Simulation summary

crystal  system  theory  remark  result
P-site-doped InP (F-43m) with 6.1×10²⁰ Ge atoms per cm³ (3.12% of that sublattice)  periodic array of neutral dopants, at the undoped r2SCAN+rVV10 lattice, no spin-orbit coupling  TASK on r²SCAN geometries  not checked against measurements  rms hole–impurity matrix element times supercell volume at momentum transfer 0.53 Å⁻¹, 0.23 eV from the band edge 140 eV Å³
InP (F-43m) with 6.25% of the P atoms replaced by Si (1.2×10²¹ cm⁻³)  periodic array of neutral dopants, at the undoped r2SCAN+rVV10 lattice, no spin-orbit coupling  TASK on r²SCAN geometries  not checked against measurements  rms hole–impurity matrix element times supercell volume at momentum transfer 0.76 Å⁻¹, 0.25 eV from the band edge 140 eV Å³
GaAs (F-43m) with Mg on 3.12% of the Ga sites (6.9×10²⁰ cm⁻³)  periodic array of neutral dopants, at the undoped r2SCAN lattice, no spin-orbit coupling  r2SCAN  not checked against measurements  rms hole–impurity matrix element times supercell volume at momentum transfer 0.55 Å⁻¹, 0.27 eV from the band edge 40 eV Å³
InAs (F-43m) with Be on 1.56% of the In sites (2.8×10²⁰ cm⁻³)  periodic array of neutral dopants, at the undoped r2SCAN+rVV10 lattice, no spin-orbit coupling  TASK on r²SCAN geometries  not checked against measurements  rms hole–impurity matrix element times supercell volume at momentum transfer 0.45 Å⁻¹, 0.17 eV from the band edge 18 eV Å³
GaAs (F-43m) with Be on 1.56% of the Ga sites (3.4×10²⁰ cm⁻³)  periodic array of neutral dopants, at the undoped r2SCAN lattice, no spin-orbit coupling  LAK on r²SCAN geometries  not checked against measurements  rms hole–impurity matrix element times supercell volume at momentum transfer 0.48 Å⁻¹, 0.20 eV from the band edge 23 eV Å³
Ta-substituted 2H-MoS₂ (P63/mmc, 2% of Mo replaced, N_Ta = 3.7×10²⁰ cm⁻³)  bulk layered crystal, periodic array of neutral dopants, at the undoped r2SCAN+rVV10 lattice, no spin-orbit coupling  TASK on r²SCAN+rVV10 geometries  not checked against measurements  rms hole–impurity matrix element times supercell volume at momentum transfer 0.46 Å⁻¹, 0.31 eV from the band edge 120 eV Å³
diamond-structure Ge (Fd-3m) in which B replaces 1.56% of the atoms (N_B = 6.8×10²⁰ cm⁻³)  periodic array of neutral dopants, at the undoped r2SCAN lattice, no spin-orbit coupling, conduction band edge taken at L  HSE06 on r²SCAN geometries  not checked against measurements  rms hole–impurity matrix element times supercell volume at momentum transfer 0.55 Å⁻¹, 0.38 eV from the band edge 42 eV Å³
In-site-doped InAs (F-43m) with 6.6×10²⁰ Zn atoms per cm³ (3.7% of that sublattice)  periodic array of neutral dopants, at the undoped r2SCAN+rVV10 lattice, no spin-orbit coupling  TASK on r²SCAN geometries  not checked against measurements  rms hole–impurity matrix element times supercell volume at momentum transfer 0.60 Å⁻¹, 0.28 eV from the band edge 12 eV Å³
P63mc 4H-SiC with 2.78% Al occupancy of the Si sublattice (1.3×10²¹ cm⁻³)  periodic array of neutral dopants, site beside 4 C (hexagonal), at the undoped r2SCAN lattice, site symmetry 3m, no spin-orbit coupling  TASK on r²SCAN geometries  not checked against measurements; another form is close in energy, and other methods may prefer it  rms hole–impurity matrix element times supercell volume at momentum transfer 0.79 Å⁻¹, 0.27 eV from the band edge 68 eV Å³
InP (F-43m) with Ge on 6.25% of the P sites (1.2×10²¹ cm⁻³)  periodic array of neutral dopants, at the undoped r2SCAN+rVV10 lattice, no spin-orbit coupling  HSE06 on r²SCAN geometries  not checked against measurements  rms hole–impurity matrix element times supercell volume at momentum transfer 0.76 Å⁻¹, 0.25 eV from the band edge 170 eV Å³
GaN (P63mc) with Be on 2.08% of the Ga sites (9.2×10²⁰ cm⁻³)  periodic array of neutral dopants, at the undoped r2SCAN lattice, no spin-orbit coupling  LAK on r²SCAN geometries  not checked against measurements  rms hole–impurity matrix element times supercell volume at momentum transfer 0.61 Å⁻¹, 0.17 eV from the band edge 27 eV Å³
InAs (F-43m) with Be on 6.25% of the In sites (1.1×10²¹ cm⁻³)  periodic array of neutral dopants, at the undoped r2SCAN+rVV10 lattice, no spin-orbit coupling  LAK on r²SCAN geometries  not checked against measurements  rms hole–impurity matrix element times supercell volume at momentum transfer 0.73 Å⁻¹, 0.26 eV from the band edge 8 eV Å³